First-principles data

Task: estimate the rigid-ion Morse (force field) result for ordered Mg0.6Zn0.4O(100) surface (space group C2/m, no. 12) (12.9 Å film).
Answer: surface energy 2.77 J/m²

Task: estimate the DFT (PBEsol) result for Ni3Cu2 (space group I4/mmm, no. 139).
Answer: lattice constant a 2.468 Å, lattice constant c 17.57 Å, density 9.409 g/cm³, mean distance to the nearest neighbour 2.447 Å and shortest distance between two atoms 2.417 Å

Task: estimate the DFT (PBE) result for MoN (space group P63/mmc).
Answer: density of states within about 0.4 eV of the Fermi level 0.394 states/eV per atom

Task: estimate the DFT (PBEsol) result for a (001) surface slab of Sc2InN3 (about 10 Å thick ({110} on the underlying cubic axes)).
Answer: electron affinity 3.08 eV

Q: What does DFT (PBEsol) give for a neutral Tl vacancy in Ti3TlN (space group Pm-3m) (35-atom cell)?
A: The calculated gap between filled and empty levels is 0.000 eV.

Q: What does DFT (PBEsol) give for the (11-20) surface of AlBN2 (space group R3m) (11.4 Å film) (remark: doubtful: the cells may differ in a second way, such as a distortion that only some of them made, so their differences needn't come from the stated change)?
A: The electron affinity is 2.51 eV.

Q: What does DFT (PBE) give for a neutral Ga interstitial in GaAl2Sb2As (space group P3m1) (24-atom cell)?
A: The largest shift of a host atom is 0.150 Å.

Q: What does DFT-LDA give for an isolated sheet of In3Ga3Se4Te2 (space group Cm, no. 8) (2 layers) (remark: doubtful)?
A: The ionization potential is 5.48 eV.

Q: What does r2SCAN+rVV10 give for MnNiCl2Br2 (space group C2/m, no. 12) (remark: doubtful: it includes the strain energy of another functional's geometry)?
A: The formation energy is -1.26 eV per atom.

Task: estimate the PBE+D3(BJ)+U result for Cu substituting for Hg in Cd2HgS3 (space group P3m1) (1 in 4) (remark: doubtful).
Answer: net spin moment of the cell 0.444 μB and largest spin moment on one atom 0.118 μB

Task: estimate the PBE+U result for ilmenite-type zinc metatitanate(0001) surface (space group R-3, no. 148) (13.8 Å film) (remark: doubtful: it includes the strain energy of another functional's geometry).
Answer: surface energy 0.76 J/m²

Task: estimate the LDA (VWN) result for the (11-20) surface plane of titanium (Ti) (space group P6/mmm, no. 191) (11.3 Å film) (remark: doubtful: it includes the strain energy of another functional's geometry).
Answer: surface energy 2.31 J/m²
In the lab, Ti (P63/mmc) shows a mean surface energy of 1.7 J/m².

Q: What does DFT (PBE) give for the (001) surface of Ta3Ge5Si (space group C2) (20.3 Å film)?
A: The surface energy is 1.66 J/m².

Q: What does PW91 give for Ag6In8BiSb (space group Cm, no. 8) (remark: doubtful: it includes the strain energy of another functional's geometry)?
A: The formation energy is 0.04 eV per atom.

Q: What does DFT-LDA give for the (11-20) surface plane of carborundum (SiC) (space group R-3m, no. 166) (4.6 Å film)?
A: The work function is 4.62 eV.
As measured, SiC (4H, P63mc) has a work function of 4.5 eV.

Q: What does PET-OMat-S (machine-learned potential) give for 1T-nickel ditelluride(10-10) surface (space group P-3m1, no. 164) (10.0 Å film)?
A: The surface energy is 0.38 J/m².

Task: estimate the DFT (PBE) result for ordered Zr0.5Ti0.5Si(010) surface (space group Pmc2_1, no. 26) (5.1 Å film).
Answer: density of states within about 0.2 eV of the Fermi level 1.183 states/eV per atom

Q: What does HSE06@PBE give for the (110) surface plane of hafnon (hafnium(IV) silicate) (4.7 Å film)?
A: The calculated smallest direct gap is 5.677 eV.

Q: What does DFT-LDA give for a sheet of AgP2BiSe6 (space group R-3) (1 layer) (remark: doubtful)?
A: The ionization potential is 5.78 eV.

Task: estimate the TPSS result for TaMo5 (space group P4/mmm, no. 123).
Answer: density of states within about 0.4 eV of the Fermi level 0.557 states/eV per atom

Q: What does PBE+D3(BJ) give for WHfS2Te2 (space group P-6m2, no. 187)?
A: The density of states within about 0.4 eV of the Fermi level is 0.497 states/eV per atom.

Q: What does DFT (PBEsol) give for a neutral Zr vacancy (site 2 of 2) in ordered Hf0.25Zr0.75C (space group P4/mmm, no. 123) (32-atom cell, from the pure elements)?
A: The formation energy is 9.47 eV.

Q: What does revPBE give for neutral interstitial Li in alpha-quartz silicon(IV) oxide (space group P3_221, no. 154) (27-atom cell, O-rich) (remark: doubtful: it includes the strain energy of another functional's geometry)?
A: The formation energy is 1.93 eV.

Q: What does vdW-DF-C09 give for B27 titanium monosilicide(100) surface (9.7 Å film)?
A: The density of states within about 0.2 eV of the Fermi level is 0.558 states/eV per atom.

Task: estimate the DFT (PBEsol) result for the (110) surface of WCoCuAl (space group P4mm) (5.9 Å film).
Answer: work function 4.67 eV

Task: estimate the HSE06 hybrid DFT result for TiSi2C3 (space group P6_3mc, no. 186).
Answer: calculated widest gap near the Fermi level 1.901 eV and calculated gap between filled and empty levels 1.901 eV

Q: What does DFT (PBEsol) give for the (100) surface plane of barium monosilicide (BaSi) (space group Cmcm, no. 63) (7.4 Å film)?
A: The work function is 3.04 eV.

Q: What does DFT-LDA give for HfTe2 (space group P-3m1)?
A: The density of states within about 0.2 eV of the Fermi level is 0.308 states/eV per atom and the mean Fermi velocity is 5.194 10⁵ m/s.

Q: What does DFT-LDA give for BaCaTi2O6 (space group I-42m, no. 121)?
A: The volume is 11.6 Å³ per atom.

Q: What does DFT (PBE) give for the (001) surface of YInN2 (space group I41/amd) (9.3 Å film) (remark: doubtful: it includes the strain energy of another functional's geometry)?
A: The surface energy is 0.86 J/m².

Task: estimate the DFT (PBEsol) result for Sr6Si4Sb7Se (space group P-1) (middle pair).
Answer: calculated widest gap near the Fermi level 0.478 eV and calculated gap between filled and empty levels 0.000 eV

Q: What does PBE+D3(BJ) give for PdTaNbSe6 (space group Cm)?
A: The density of states within about 0.2 eV of the Fermi level is 0.191 states/eV per atom.